Computed values

cassiterite (tin dioxide) by HSEsol => calculated lowest direct band-gap energy E_dir 2.690 eV [experimental value: band gap = 3.7 eV (n-type)]
zinc-blende Si0.5Ge0.5 by PBEsol0 => calculated lowest direct band-gap energy E_dir 3.472 eV